Calculated properties

Crystal & Symmetry & Method & Remark & Magnetization M [μ_B/atom] \\
\hline
rhombohedral CdHgSeTe & R3m, rhombohedral & r2SCAN+rVV10 & - & 0.00 \\
SbP3O9 & Cc & r²SCAN & - & 0.00 \\
rhombohedral La$_2$NO & R$\bar{3}$m, rhombohedral & GGA-PBEsol & - & 0.00 \\
orthorhombic As$_2$Ga$_4$O$_9$ & Pbam, orthorhombic & r²SCAN & - & 0.00 \\
orthorhombic CaO$_5$Si$_2$ & Pbam, orthorhombic & r²SCAN & - & 0.00 \\
Er4Ni3Si & Pmm2 & r²SCAN & 4f moments left out & 0.00 \\
Na3BP2 & P21/c & r²SCAN & - & 0.00 \\
Hf2PbC & P63/mmc & r²SCAN & - & 0.00 \\
stannite Cu$_2$HgS$_4$Sn & - & r²SCAN & - & 0.00 \\
tetragonal N$_2$ScZr & P4/mmm, tetragonal & r²SCAN & - & 0.00 \\
tetragonal Dy$_2$InNi$_2$ & P4/mbm, tetragonal & r2SCAN+rVV10 & 4f moments left out & 0.00 \\
CdI2-type PdTe$_2$ & - & r2SCAN+rVV10 & - & 0.00 \\
AgGeSiP3 & Cm & r2SCANh & - & 0.00 \\
tetragonal La$_2$O$_5$Se$_2$Zr$_2$ & I4/mmm, tetragonal & r²SCAN & - & 0.00 \\
orthorhombic Ge$_2$Hg$_3$K$_2$Se$_8$ & Aea2, orthorhombic & r²SCAN & - & 0.00 \\
monoclinic MoN$_2$Y & C2/m, monoclinic & r²SCAN & - & 0.00 \\